Simulation summary

Compound & System & Functional & Remark & Result \\
\hline
α-cristobalite SiO2(101) at a single-silanol coverage of 4.9 groups/nm² & etch step (*O)3Si(NH2) + HCl(g) → (*O)2SiCl(NH2) + *OH (HCl breaking the Si-O back bond), simulation cell of 1.63 nm² & HSE06-D3(BJ)//r2SCAN+rVV10 with a ωB97M-V cluster correction & not checked against measurements & adsorption energy before reaction (negative if bound) -0.39 eV; reaction energy (from the separated reactants to the product) 1.05 eV \\
clean Si(001)-2×1 & reaction C2H2(g) → C2H2* (addition to dangling bonds; one C atom bonds to each site) at neighbouring atoms of two dimers in one row (bare Ge and bare Ge), 2.36 nm² cell & HSE06-D3(BJ)//r2SCAN+rVV10 & not checked against measurements & adsorption energy before reaction (negative if bound) -0.63 eV \\